Simulation summary

Fe6IrRh2Au3 in C2/m was studied in vdW-DF-cx, where its magnetic moment equals 1.68 μB per atom.